DFT results

Task: estimate the PET-MAD-S 1.6 (machine-learned potential) result for Sc3CuPt (space group P2/c) (2 + 2 superlattice).
Answer: formation energy -0.64 eV/atom